{"compound": "Nb4ZnC2As", "space_group": "P-6m2, no. 187", "method": "LDA", "density of states within about 0.2 eV of the Fermi level [states/eV per atom]": 0.355}